Computed values

Q: What does r²SCAN give for Pt₅GeSb (space group P4/mmm, #123)?
A: The reflectivity (450 nm) is 64 %, the reflectivity (550 nm) is 61 %, the reflectivity (633 nm) is 61 % and the reflectivity (650 nm) is 61 %.